Computed values

O₂ on Ru(0001) in the presence of 1/2 ML of O adatoms
functional: HSE06 (VASP)
dissociation barrier of O₂: 0.88 eV
dissociative adsorption energy of O₂: -3.30 eV
work function of the surface without the incoming O₂: 6.03 eV

O₂ on K(110) with no preadsorbed species
functional: the mean of r2SCAN and BEEF-vdW
remark: a saddle wasn't confirmed
dissociation barrier of O₂: 0.00 eV
dissociative adsorption energy of O₂: -6.02 eV